Simulation summary

Crystal	Symmetry	Theory	Calculated bandgap energy [eV]
monoclinic NaCaSiO4H	#4	HSE	6.29